DFT results

chalcopyrite AgAlS2 (I-42d), -2% uniaxial strain along [001]
functional: r²SCAN
static dielectric constant ε0: 7.6

CaIn₂TiO₆ (#146), at 3 gigapascals
functional: r²SCAN
static dielectric constant ε0: 16.1